Simulation summary

At the r2SCAN+U level, AgMn$_{3}$O$_{6}$ (P2/m) shows a largest atomic moment of 3.29 μB, a magnetisation of 0.09 T and a lead of parallel spins over the best other order of -15 meV per magnetic atom.